Within r2SCAN, Ni4Sr2GeSb3 [P-4m2] is found to have a spectral width of the hyperbolic regime of 0.00 eV and an average imaginary part of the interband relative permittivity (800–2500 nm) of 26. La3NbO7 [C2221] was studied in r2SCAN, where its per-atom electron population of the occupied La(5d) states equals 1.1, its occupied La 5d band centre relative to the VBM equals -2.06 eV, its per-atom electron population of the occupied La(4f) states equals 0.2, its occupied La 4f band centre relative to the VBM equals -1.04 eV, its per-atom electron population of the occupied Nb(4d) states equals 2.5 and its occupied Nb 4d band centre relative to the VBM equals -3.35 eV. Within r2SCAN, CuTi4Si4 [C2/m] is found to have a CIELAB lightness L* of 75, an a* value of 0.00, a b* coordinate in CIELAB colour space of 5 and a C*_ab of 5. Within r2SCAN, Au9Ag2Cu [P4/mmm] is found to have a Fermi-level DOS including spin-orbit effects of 0.27 per eV per atom. RhZrY [Pnma] was studied in r2SCAN, where its ε_2 at 0.5 eV excluding the intraband (Drude) term equals 70, its ε_2 at 0.75 eV excluding the intraband (Drude) term equals 42, its ε_2 at 1 eV excluding the intraband (Drude) term equals 27, its ε_2 at 1.25 eV excluding the intraband (Drude) term equals 21, its ε_2 at 1.5 eV excluding the intraband (Drude) term equals 19 and its ε_2 at 2 eV excluding the intraband (Drude) term equals 16. Within r²SCAN+rVV10, ordered Ta0.75Nb0.25S2 [R-3m] is found to have an elastic shear modulus of 26.5 GPa, an E of 66.9 GPa, a Poisson's ratio σ of 0.26, a D_calc of 6.19 g/cc, a B of 37.5 GPa and an A^U of 8.2. Within r²SCAN+U, CaCoC2O6 [R-3] is found to have an elastic tensor component C15 of -13.2 GPa. Within r²SCAN+rVV10 shifted to the HSE06 gap, C26H28N4O10 [P-1] is found to have a n(0) of 1.79, an electronic dielectric constant of 3.21, a real part of the complex refractive index at 589 nm of 1.91, a birefringence in the long-wavelength limit of 0.353, a Δn at 589 nm of 0.551 and an E_onset (direct absorption, α = 1/μm) of 2.61 eV. Within r2SCAN, Ba2H3Cl [P-3m1] is found to have a conduction-band effective mass of 0.57 m₀. ScNa3K3Cl8 [R-3m] was studied in HSE06, where its calculated bandgap equals 1.7 eV. Within r2SCAN, BaCa2Al2Ge2 [Immm] is found to have a real part of the dielectric function at 633 nm of 11 and an ε″(633 nm) of 12. FeBaP2O7 [P2_1/c] was studied in r²SCAN+U, where its mean net atomic charge of Ba from Bader analysis equals 1.70 e, its mean net atomic charge of Fe from Bader analysis equals 1.53 e, its mean net atomic charge of P from Bader analysis equals 3.87 e and its mean net atomic charge of O from Bader analysis equals -1.57 e. CaMnIrSi2 [I-4m2] was studied in r2SCAN, where its ε_2 at 3 eV excluding the intraband (Drude) term equals 11 and its ε_2 at 5 eV excluding the intraband (Drude) term equals 7.1. Within r²SCAN+rVV10, TlLiS [P4/nmm] is found to have an in-plane electron effective mass m*_ab of 0.26 m₀ and a c-axis electron effective mass of 0.33 m₀. Within r2SCAN, BaIr2SnSb [P21/m] is found to have a plasma frequency ω_p of 3.46 eV, a r.m.s. Fermi speed of 3.90 ×10⁵ m/s, a figure of merit ρ_0λ of 17.5 ×10⁻¹⁶ Ω m², a lowest plasma frequency ω_p of 2.17 eV, a maximum plasma frequency of 4.45 eV and a resistivity × MFP along the best axis of 10.7 ×10⁻¹⁶ Ω m². ZnLaSb [P3m1] was studied in r²SCAN+rVV10, where its average atomic basin volume of lanthanum from Bader analysis equals 24.1 Å³, its average atomic basin volume of zinc from Bader analysis equals 20.1 Å³ and its average atomic basin volume of antimony from Bader analysis equals 34.3 Å³. Nb3CS3 [P21/m] was studied in r2SCAN, where its elastic tensor component C44 equals 60.6 GPa, its elastic tensor component C55 equals 59.4 GPa, its elastic tensor component C66 equals 82.7 GPa, its elastic tensor component C15 equals -0.9 GPa, its elastic tensor component C25 equals -2.7 GPa and its elastic tensor component C35 equals 1.4 GPa. Pb6Te4O12Br4 [C2/m] was studied in r2SCAN, where its mean net atomic charge of Pb from Bader analysis equals 1.43 e, its mean net atomic charge of Te from Bader analysis equals 2.28 e, its mean net atomic charge of Br from Bader analysis equals -0.71 e and its mean net atomic charge of O from Bader analysis equals -1.24 e. Mg5InGa2 [Imm2] was studied in r2SCAN, where its spectral position of the reflectivity minimum equals 660 nm and its reflectance at the local minimum of the reflection spectrum equals 79 %. Within r2SCAN, Sc2IrPd [P4/mmm] is found to have a per-atom electron population of the occupied Sc(3d) states of 1.8, a centroid of the occupied Sc 3d PDOS (E_F = 0) of -2.80 eV, a per-atom electron population of the occupied Ir(5d) states of 8.1, a centroid of the occupied Ir 5d PDOS (E_F = 0) of -2.97 eV, a per-atom electron population of the occupied Pd(4d) states of 9.3 and a centroid of the occupied Pd 4d PDOS (E_F = 0) of -3.82 eV. Ga2NiSc5 [Pbam] was studied in r2SCAN, where its plasma frequency ω_p equals 1.97 eV, its r.m.s. Fermi speed equals 2.09 ×10⁵ m/s, its figure of merit ρ_0λ equals 28.3 ×10⁻¹⁶ Ω m², its lowest plasma frequency ω_p equals 1.39 eV, its maximum plasma frequency equals 2.24 eV and its resistivity × MFP along the best axis equals 23.1 ×10⁻¹⁶ Ω m². Y8Bi3SbTe4 [R-3m] was studied in r²SCAN+rVV10, where its per-atom electron population of the occupied Y(4d) states equals 2.1, its per-atom electron population of the occupied Bi(6s) states equals 1.6, its centroid of the occupied Bi 6s PDOS (E_F = 0) equals -11.57 eV, its per-atom electron population of the occupied Bi(6p) states equals 3.9, its centroid of the occupied Bi 6p PDOS (E_F = 0) equals -2.97 eV and its per-atom electron population of the occupied Sb(5s) states equals 1.5. Au2V3 [I4/mmm] was studied in r2SCAN, where its CIELAB lightness L* equals 82, its a* value equals -2, its b* coordinate in CIELAB colour space equals 0.00 and its C*_ab equals 2. ZrCo2Sn2 [Pmmn] was studied in r2SCAN (remark: metallic, and in good metals electrons carry most of the heat), where its B/G equals 2.10, its speed of sound (longitudinal) equals 4.95 km s⁻¹, its shear sound velocity equals 2.67 km s⁻¹, its average speed of sound equals 2.98 km s⁻¹, its characteristic Debye temperature Θ equals 341 K and its minimum lattice contribution to the thermal conductivity equals 0.84 W/m·K.